Calculated properties

Within r²SCAN+rVV10, a C atom (in C6H10; bonded to 2 H and 2 C; one of 2 alike) of reacted 3-hexyne (inserted into a surface Si-O bond) on dehydrated a-SiO<sub>2</sub> (strained, exposed Si sites, 1.4 free OH nm⁻²) (coverage 0.69 per nm²) (remark: one small patch, and a learned potential made the glass; the surface is metastable, as it has a lower form; other products may be lower) is found to have a shortest bond length C-H of 1.08 Å, a longest bond length C-H of 1.09 Å, a shortest bond length C-C of 1.50 Å, a longest bond length C-C of 1.53 Å and a height above the adsorbate-free surface's top heavy atom of 0.5 Å. An O atom (neighbours Ga at 1.84 Å (which has 4 O), Zn at 1.95 Å (4 O), Zn at 1.95 Å (4 O), Zn at 2.41 Å (4 O); 2.58 Å from the defect) at an O vacancy holding one H (charge +1; as H on metal; the missing O was bonded to 1 In and 2 Zn; nearest metals Zn at 1.8 Å, Zn at 1.9 Å, In at 2.8 Å, Zn at 2.8 Å and Zn at 3.3 Å) in amorphous In-Ga-Zn oxide (In:Ga:Zn = 1:1:2) was studied in LAK ΔSCF on r²SCAN geometries (remark: not checked against measurements; a learned potential made the glass; without the cell's charged background, about 0.2 eV higher per unit of positive charge), where its core-level O 1s binding-energy shift (relative to its element's mean in the defect-free film) equals 0.46 eV. the gas-phase dissociation SiFI2⁻ → SiI2 + F⁻ was studied in ωB97M-V//ωB97X-D3(BJ) (remark: not checked against measurements), where its dissociation energy at 0 K equals 4.49 eV. Within PBEsol ΔSCF on HSE06 geometries, an O atom (bonded to 1 H at 0.98 Å and 3 In at 2.11 to 2.34 Å; bonded to the added H; 2.3 Å into the amorphous In2O3 from the interface) at an O vacancy with added NH (charge +4; 1.3 Å into the amorphous In2O3 from the interface) in a stack of amorphous HfO<sub>2</sub> film on amorphous In<sub>2</sub>O<sub>3</sub> (remark: atoms' shifts narrowly missed their lab check; one small model of the interface; includes a wider rearrangement of the stack; atoms move off their sites; the passivant doesn't stay bonded at the defect) is found to have a core-level O 1s binding-energy shift (relative to the same atom without the defect) of 2.01 eV, an initial-state part of the O 1s shift (relative to the same atom without the defect) of 1.28 eV and a final-state (screening) part of the O 1s shift (relative to the same atom without the defect) of 0.73 eV. Within r2SCAN meta-GGA, Rh on Ru's site at the coherent twin boundary on (111) in Ru (Fm-3m) (remark: this method missed its lab check) is found to have a change in the fault energy per 1% of sites (estimated for a dilute random solution) of 6.2 mJ/m². An added O atom (bonded to 6 Ti at 2.12 to 2.25 Å; 1.1 Å into the electrode from the electrode's outer plane that the polarization points towards) at O on N's site (1.1 Å into the electrode from the electrode's outer plane that the polarization points towards) in a stack of orthorhombic Hf0.5Zr0.5O2 between TiN(111) electrodes with 5.6 more O per nm² was studied in r²SCAN ΔSCF (remark: atoms' shifts narrowly missed their lab check; one small model of the interface; the oxide has a head-to-head domain wall), where its core-level O 1s binding energy (from the Fermi level, calibrated to one measured line) equals 532.03 eV. Within PBEsol + Boltzmann transport with a constant relaxation time, monoclinic Au<sub>4</sub>Ca<sub>5</sub> (P2<sub>1</sub>/c) (r2SCAN structure, axes c < a < b) (remark: the same calculation in r2SCAN missed its lab check on Hall coefficients for a constant mean free path) is found to have an ordinary weak-field Hall coefficient at 295 K (negative if electron-like) (averaged over directions) of -4.10 ×10⁻¹⁰ m³/C. Within ωB97M-V//ωB97X-D3(BJ), the gas-phase dissociation Mo(C4H6)(CO)3 → Mo(CO)3 + 1,3-C4H6 (ligand: butadiene) (remark: not checked against measurements) is found to have a bond dissociation energy at 0 K of 2.33 eV.